Relaxed structures from a DFT study of Sc on Si's site next to interstitial F in SiC (P63mc); 4H polytype, on the quasi-cubic site of Si

They can include metastable forms, forms that only their symmetry keeps from distorting, and reference structures, such as a clean host or a free molecule. Many lattices were held, and may come from another functional. Learned potentials proposed many of the starting structures, and made any amorphous part.

A supercell with the defect (80 C, 1 F, 1 Sc and 79 Si atoms, charge -1, net moment 1 μB), relaxed in HSE06:
161
Lattice="-6.1558 10.6622 0 7.6948 -2.6655 -10.0772 -12.3116 -5.3311 0" pbc="T T T"
Si 4.617 -2.664 -10.071
Si 0.009 0.002 -10.073
Si -1.537 2.657 -10.066
Si 1.539 2.665 -10.074
Si -3.083 5.331 -10.066
C -3.085 -5.356 -8.217
C -6.159 -5.339 -8.188
C -7.71 -2.661 -8.194
C -4.68 -2.677 -8.245
C -1.467 -2.713 -8.219
C 1.568 -2.658 -8.201
C 4.625 -2.664 -8.183
C -9.232 0.002 -8.188
C -6.162 0.001 -8.191
C -3.09 0.027 -8.216
C 0.02 0.016 -8.201
C 3.083 0.005 -8.188
C -10.772 2.658 -8.189
C -7.694 2.663 -8.189
C -4.619 2.662 -8.189
C -1.538 2.667 -8.178
C 1.542 2.674 -8.187
C -6.149 5.303 -8.203
C -3.081 5.328 -8.179
C -0.001 5.33 -8.19
Si -4.617 -6.231 -7.567
Si -6.18 -3.559 -7.578
Si -3.13 -3.567 -7.608
Si 0.055 -3.588 -7.583
Si -7.697 -0.886 -7.558
Si -4.621 -0.894 -7.551
Si 1.539 -0.883 -7.558
Si 4.616 -0.891 -7.558
Si -9.232 1.776 -7.561
Si -6.157 1.772 -7.558
Si -3.081 1.778 -7.559
Si 3.071 1.782 -7.559
Si -7.7 4.442 -7.568
Si -4.619 4.43 -7.554
Si -1.538 4.442 -7.556
Si 1.54 4.448 -7.559
Si -3.069 7.11 -7.554
Si 0.003 7.103 -7.561
Si -1.533 -0.854 -7.548
Si 0.007 1.783 -7.55
F -2.96 -1.938 -6.686
C -7.696 -6.224 -5.664
C -3.455 -3.871 -5.738
C -6.225 -3.567 -5.672
C -9.247 -3.548 -5.663
C -10.764 -0.862 -5.662
C -7.707 -0.884 -5.659
C 1.553 -0.877 -5.662
C -1.451 -0.593 -5.689
C -12.313 1.765 -5.664
C -9.228 1.78 -5.662
C -6.161 1.779 -5.659
C -3.096 1.815 -5.662
C 0.039 1.848 -5.657
C -10.808 4.387 -5.666
C -7.687 4.43 -5.662
C -4.612 4.424 -5.66
C -1.54 4.449 -5.662
C -6.009 7.026 -5.736
C -3.051 7.113 -5.661
C -4.67 -0.861 -5.622
Sc -1.641 -2.645 -5.196
Si -4.604 7.993 -5.053
Si -9.23 -5.328 -5.043
Si -6.169 -5.34 -5.042
Si -7.727 -2.658 -5.038
Si -4.723 -2.67 -5.016
Si -10.76 -2.629 -5.039
Si -9.233 0.011 -5.038
Si -6.18 0.016 -5.016
Si -3.062 0.051 -5.034
Si 0.055 0.083 -5.02
Si -10.78 2.628 -5.032
Si -13.842 2.664 -5.043
Si -7.686 2.66 -5.037
Si -4.62 2.672 -5.036
Si -1.536 2.674 -5.045
Si -9.25 5.192 -4.98
Si -6.134 5.333 -5.048
Si -3.081 5.334 -5.046
Si -0.003 5.328 -5.04
C -9.229 -5.329 -3.153
C -12.314 -0.002 -3.15
C -13.85 2.667 -3.156
C -1.541 2.666 -3.153
C -12.31 5.328 -3.153
C -6.158 5.333 -3.151
C -3.083 5.331 -3.155
C -4.619 8 -3.155
C -10.767 -2.659 -3.15
C -7.697 -2.665 -3.149
C -4.629 -2.671 -3.134
C -9.232 0.003 -3.147
C -6.164 0.005 -3.13
C -3.079 0.007 -3.137
C 0.017 0.015 -3.132
C -10.773 2.656 -3.144
C -7.694 2.665 -3.147
C -4.62 2.667 -3.147
C -9.234 5.305 -3.116
C -7.71 7.996 -3.029
Si -10.764 -4.439 -2.515
Si -7.693 -4.445 -2.523
Si -12.312 -1.781 -2.526
Si -9.233 -1.776 -2.519
Si -6.163 -1.773 -2.507
Si -3.074 -1.775 -2.5
Si -13.857 0.891 -2.53
Si -10.773 0.881 -2.511
Si -7.694 0.893 -2.509
Si -4.614 0.893 -2.514
Si -1.533 0.889 -2.518
Si -9.231 3.537 -2.496
Si -15.393 3.554 -2.526
Si -12.313 3.55 -2.522
Si -6.153 3.561 -2.519
Si -3.078 3.555 -2.523
Si -10.773 6.212 -2.51
Si -7.692 6.23 -2.503
Si -4.621 6.225 -2.526
Si -6.168 8.884 -2.52
C -10.764 -4.447 -0.627
C -12.312 -1.785 -0.636
C -9.23 -1.787 -0.634
C -6.159 -1.777 -0.616
C -13.86 0.893 -0.643
C -10.769 0.878 -0.618
C -7.687 0.895 -0.625
C -4.611 0.895 -0.622
C -1.535 0.886 -0.62
C -9.231 3.545 -0.614
C -15.388 3.554 -0.628
C -12.314 3.552 -0.633
C -6.15 3.558 -0.627
C -3.075 3.556 -0.625
C -13.846 6.212 -0.631
C -10.771 6.216 -0.615
C -7.696 6.205 -0.604
C -4.62 6.223 -0.628
C -9.249 8.892 -0.601
C -6.146 8.89 -0.614
Si -10.771 -2.676 -0.015
Si -7.696 -2.677 -0.005
Si -12.33 -0.005 -0.025
Si -9.213 -0.014 -0.002
Si -6.148 0.006 -0.002
Si -13.853 2.664 -0.004
Si -10.778 2.663 -0.001
Si -4.615 2.669 -0.001
Si -1.538 2.662 -0.004
Si -18.462 5.327 -0.002
Si -15.387 5.327 -0.003
Si -12.312 5.324 0
Si -3.084 5.335 -0.008
Si -7.696 7.995 -0.01
Si -4.617 7.999 -0.002
